formula  symmetry  case  method  result
α-As2Te3  #12  -1.6% (100) biaxial strain  rev-vdW-DF2  strain energy 3.837 meV per atom; half-trace of the in-plane stress tensor (compression negative) -1.347 GPa
Y2C electride  #166  +1.5% (10-10) biaxial strain  SevenNet-l3i5 (machine-learned potential)  strain energy 3.934 meV per atom; half-trace of the in-plane stress tensor (compression negative) 1.762 GPa
ZrSn2S4Se2  #12  +3% (001) biaxial strain  PET-MAD-S 1.6+D3(BJ) (machine-learned potential)  strain energy 17.52 meV per atom; half-trace of the in-plane stress tensor (compression negative) 3.775 GPa
bcc V  -  +2.25% strain along [111], no Poisson relaxation  MACE-MPA-0 (machine-learned potential)  strain energy 3.720 meV per atom; uniaxial stress σ (positive in tension) 3.839 GPa